4H-SiC, scandium–titanium complex (Sc_{Si}–Ti_{Si}), 4H polytype, charge 0, spin 1/2, on the quasi-cubic site of Si and the quasi-cubic site of Si, about C1 symmetry, nucleus: C with 4 Si at 1.87 to 1.90 Å, 2.8 Å from the atom with the most spin, the lower in isotropic coupling's size of 2 such by HSE => ¹³C isotropic hyperfine parameter a_iso 15.4 MHz, dipolar ¹³C hyperfine coupling constant T (A∥ = a_iso + 2T) 7.27 MHz, Voronoi atomic spin population ρ 0.065 electrons, s-orbital spin population in the atom's PAW sphere 0.003 electrons, N_p↑ − N_p↓ in the atom's PAW sphere 0.039 electrons
C (Fd-3m), Al on C's site next to N on C's site, charge +1, spin 1/2, about Cs symmetry, nucleus: C with 4 C at 1.50 to 1.56 Å, 1.5 Å from the atom with the most spin, mean of 2 alike by r2SCAN on HSE06 geometries (remark: probably depends on the cell's size; in a test radical the isotropic part was over 25% off the all-electron value) => ¹³C isotropic hyperfine parameter a_iso -4.18 MHz, dipolar ¹³C hyperfine coupling constant T (A∥ = a_iso + 2T) 1.93 MHz